Computed values

Q: What does PET-OMat-S+D3(BJ) (machine-learned potential) give for AlIn3Ga2As6 (space group P1)?
A: The shear modulus (Hill average) is 29.82 GPa, the Young's modulus (Hill average) is 76.88 GPa, the highest zone-centre vibration of the computed cell is 336.5 cm⁻¹, the energy of mixing from In2GaAs3 and Al2GaAs3 in the Cc structure is 5.840 meV/atom, the Poisson's ratio (Hill average) is 0.289 and the Vickers hardness (empirical estimate) is 4.502 GPa.

Task: estimate the DFT-PBEsol result for the indium aluminum gallium antimonide InAlGa2Sb4 (space group Pmm2, #25).
Answer: shear modulus (Hill average) 26.99 GPa, Young's modulus (Hill average) 68.37 GPa, highest zone-centre vibration of the computed cell 323.7 cm⁻¹, energy of mixing from InGa3Sb4 and InAl3Sb4 in the Pmm2 structure 3.508 meV/atom, Poisson's ratio (Hill average) 0.267 and Vickers hardness (empirical estimate) 4.075 GPa